HgGaAlSe4 (space group I-4)
functional: Boltzmann equation in r²SCAN+rVV10
share of the lattice thermal conductivity that is tunnelling between modes at 300 K by the Boltzmann equation in r2SCAN: 2.54 %
ratio of the best direction's lattice thermal conductivity to the worst's at 300 K by the Boltzmann equation in r2SCAN: 1.02
lattice thermal conductivity in its worst direction at 300 K by the Boltzmann equation in r2SCAN: 2.10 W/(m K)
mean width of the phonons, as a share of their frequency, at 300 K by the Boltzmann equation in r2SCAN: 1.70 %
mean lattice thermal conductivity at 300 K by the Boltzmann equation in r2SCAN: 2.13 W/(m K)